Calculated properties

LDA run on WMoTl2BaO8 (space group R3m) (remark: doubtful: it includes the strain energy of another functional's geometry) finished: mixing enthalpy with respect to R-3m BaTl2Mo2O8 and R-3m BaTl2W2O8 = 0.086 meV per atom